Simulation summary

According to RPBE, Si migration along the N-terminated Cu(111)/TiN(111) coincidence interface (surface cell ratio 4:3, misorientation 30°, ε1 = -2.4% and ε2 = -2.4% in TiN) (remark: the same calculation in r2SCAN missed its lab check; an idealized interface) has a segregation energy referenced to the solute's lowest-energy site in bulk Cu (negative values favor segregation) of -0.31 eV. At the r2SCAN-D4//ωB97X-D3(BJ) level, gaseous BH(AsH3) (name: (arsine)hydridoboron) (remark: not checked against measurements; a ground state's spin is unsure; a species has a lower, rearranged form; the neutral has a lower form; this method's vertical and adiabatic electronic energies are in an impossible order, so at least one is poor) shows an adiabatic electron affinity (rearranged anion) of 3.61 eV. According to r2SCAN+rVV10, a gain peak (mostly the umbrella of CH3 bonded to Al) in the infrared difference spectrum (after less before, reacting groups only, field normal to the surface, 20 cm-1 line width) of the step O-SiMe3* + AlMe2(OiPr) → O-AlMe(OiPr)* + SiMe4 (earlier: SiMe3(NMe2) binds at O-H and loses NMe2 as HNMe2) on α-cristobalite SiO2(101) with 4.9 single silanols per nm² (1.6 nm² cell) (remark: not checked against measurements; the product may have lower forms) has a height-matched single-line IR intensity gained per simulation cell of 18 km/mol. According to ωB97M-V/SMD//B3LYP-D4, the intermediate of HF-mediated Zr-N bond scission in Zr(OH)3-NHZr(OH)3 (cluster model of the surface oxide on Zr nitride) in water (3 further explicit waters, etchant at 1 mol/L, a path on which the metal first binds the new group; at this point: with the bond whole and a new group other than water on the metal) has a Zr-N Wiberg bond order (bond to the leaving group) of 0.39. At the r2SCAN meta-GGA level, Cl substituting for C at the Si-core vacancy-type Frank partial dislocation in C1 Si1 (P6_3mc) (4H polytype, b = 1/4[0001], line direction ⟨11-20⟩, fault plane (0001), lowest-energy core found, one defect every 12.3 Å along the line) shows a nearest-neighbour distance of Cl in the bulk, charge state +3 of 2.28 Å and a Lowdin charge of Cl, bulk defect in charge state +3 of 0.12 e. According to HSE06 + one-dimensional multiphonon theory, Cu on La's site in hexagonal La2O3 (P-3m1) (net spin 1 μB at charge -1 and 0 μB at charge -2) (remark: it has rearranged away from the named sites; one vibration describes it poorly; such values missed their lab check badly, and real capture can be far faster) has a direct NMP electron capture cross section, 300 K, charge state -1 of 1.7e-18 cm², a direct NMP electron capture cross section, 150 K, charge state -1 of 3.3e-19 cm², a direct NMP electron capture cross section, 450 K, charge state -1 of 4.2e-18 cm², a nonradiative electron capture coefficient at room temperature, direct multiphonon emission, for a center initially in charge state -1 of 1.9e-11 cm³/s and an apparent activation energy for thermally activated electron capture, from σn(T) near 300 K, capture at charge -1 of 0.06 eV. According to r2SCAN meta-GGA, Sn migration along the Ti-terminated Ir(111)/TiN(111) coincidence interface (surface cell ratio 16:13, misorientation 13.9°, ε1 = 0.8% and ε2 = 0.8% in TiN) (remark: this method missed its lab check; an idealized interface; metastable, as the host can rebuild around the defect) has an energy of the Sn_Ir–v_Ir pair above the most favourable Sn configuration there of 0.93 eV. At the PBEsol on rescaled r2SCAN geometries level, the Al_Ru + O_i defect complex in Ru (P6_3/mmc) (supercell: 96 sites, separation: 1.75 Å, shared host neighbors: none, Ru neighbors of O: 3) (remark: not checked against measurements) shows a binding energy of the complex (positive if association is favoured) of 0.845 eV.